DFT results

We ran r²SCAN+D3(BJ) on monoclinic AgF<sub>3</sub> (space group C2/m) and found that its avg. NN distance at the Ag site (6 neighbors) is 2.077 Å.